Formula	Symmetry	Case	Method	Result
AgZn2InS4	I-4	carriers: holes	HSE06	HSE06 minimum direct VB1–VB2 splitting near the VBM 0.01 eV
cubic ordered NiGe₀.₂₅Si₁.₇₅	P4̄3m, cubic	-	r2SCAN	E_form -0.31 eV per atom